non-crystalline InGaZnO4, O atom (bonded to 2 Ga and 1 Zn; 3.94 Å from the defect) at interstitial H (charge -1; as a hydroxyl; nearest metals Ga at 2.4 Å, In at 2.5 Å, In at 2.7 Å, In at 2.9 Å and In at 3.1 Å) by r2SCAN meta-GGA (remark: not checked against measurements; a learned potential made the glass; metals trap two of the electrons, and in HSE06 such forms are almost never as stable as charge +1; includes a lasting rearrangement of the glass; without the cell's charged background, about 0.2 eV higher per unit of positive charge; with the core hole its sign may differ) -> initial-state chemical shift of the O 1s binding energy from its mean in the defect-free film -0.04 eV, O 1s binding energy shift in the initial-state approximation, relative to the same atom without the defect -0.15 eV